Computed values

Within rev-vdW-DF2, BrPPo (space group P3m1) is found to have an elastic tensor component C44 of 31.08 GPa, a ν_VRH of 0.280, a longitudinal sound speed in the polycrystalline material of 3.525 km s⁻¹, a transverse wave speed c_T in a polycrystalline solid of 1.949 km s⁻¹ and a θ_D from the mean sound velocity of 214.7 K.
Within MN15-L, CdRuNi2C (space group P4/mmm) (+4.5% uniaxial strain along [100]) is found to have a density of states N(E) averaged over approximately E_F ± 0.2 eV of 0.373 states/eV per atom.
Within HSE06+D3, C2N2Te (space group Cmce) (at a pressure of 1.5 GPa) is found to have a CBM effective mass of 0.79 m_0.
Within SOGGA, NiSeTe (space group P213) (at 2.5 GPa) is found to have a volume of 18 Å³ per atom.